Computed values

Calculations on Mn2FeNi3 (P4/mmm) with DFT (PBEsol) yield a compression modulus of 217 GPa.